Simulation summary

[r²SCAN] CrIrSi2 in Pna21 (remark: the magnetic order is undecided): maximum magnetic moment on an individual atom = 2.42 μ_B, magnetization = 0.00 T, spin polarization ratio at the Fermi energy (absolute value) = 0.00 %, energetic preference for ferromagnetism over the lowest-lying alternative ordering = -3 meV per magnetic atom
[r²SCAN] La2MoO6 in Pm, NM calculation: E_form = -2.85 eV/atom
[r²SCAN+U] CaCu3O4 in Pm-3n: spin-spiral stabilization energy relative to the most stable collinear configuration = 0.0 meV per magnetic atom, turn angle per unit length of the magnetic spiral = 0 ° per nm, angular deviation δθ from collinearity for the nearest twisted spin pair in the magnetic spiral = 0.00 °, fractional lowering of the spin-twist energy by competing exchange = 85 %
[r²SCAN+rVV10] Bi3Cu3Ni2 in Cmcm: E_form = 0.20 eV/atom
[r²SCAN] AsCuF7Sr in P21/m: theoretical density = 3.83 g/cm^3, energy relative to competing phases = 42 meV/atom, cohesive energy of the solid = 4.17 eV/atom
[r²SCAN] Co6ReTa6 in R-3m: net spin moment = 0.00 μ_B/atom
[r²SCAN+rVV10] As4Ni4Ti3 in Pm: theoretical density = 7.14 g/cm^3, cohesive energy of the solid = 5.01 eV/atom, DOS(E_F) = 0.205 per eV per atom
[HSE06] AgB2Fe2Ni3O10 in Pbam: E_form = -1.67 eV/atom
[r²SCAN] FRhSe3Sr2 in Pca21: E_form = -2.04 eV/atom
[r²SCAN] Bi3O12RuSr2 in P-1: elastic shear modulus = 60 GPa, Young's modulus (Y) = 153 GPa
[r²SCAN+DMFT at 600 K with a fixed double counting, paramagnetic] C5MnTa4 in R-3m, double counting: fixed, bands: r2scan, kelvin: 600: DMFT bandgap E_g in the PM phase = 0.0 eV, local magnetic moment at long times in dynamical mean-field theory = 1.38 μ_B, instantaneous local moment from dynamical mean-field theory = 2.21 μ_B
[r²SCAN+rVV10] As2S3Si3 in Cmc21: net spin moment = 0.00 μ_B/atom
[PBEsol] N15NaSc3Ti5V6 in C2 (remark: the magnetic order is undecided): net spin moment = 0.00 μ_B/atom
[r²SCAN+rVV10] Cr2Se6ZnZr in Imma: net spin moment = 0.30 μ_B/atom
[r²SCAN] AsPdY in Pnma: bulk modulus K = 115 GPa
[PBEsol] CaFeN in P42/mmc: elastic shear modulus = 64 GPa, Young's modulus (Y) = 158 GPa
[HSE06] CaF6Ti in Fm-3m: computed bandgap = 7.07 eV
[r²SCAN] Co4Pt in I4/m: volume = 11.9 Å³ per atom
[r²SCAN+U] Cu2ZnMn(AsO4)2 in Pmma: maximum magnetic moment on an individual atom = 4.23 μ_B, magnetization = 0.00 T, energetic preference for ferromagnetism over the lowest-lying alternative ordering = -9 meV per magnetic atom
[r²SCAN] BeMoN4WZn in R3m: bulk modulus K = 279 GPa
[r²SCAN+rVV10] S5TaTi2 in P63/mmc: E_form = -1.42 eV/atom
[r²SCAN+U] FeO5ScTi in P-1: net spin moment = 0.00 μ_B/atom
[r²SCAN+rVV10] As2HgO6 in P-31m: elastic shear modulus = 48 GPa, Young's modulus (Y) = 129 GPa
[r²SCAN] BeMn in Pm-3m, (210) facet: E_surf = 2.54 J m-2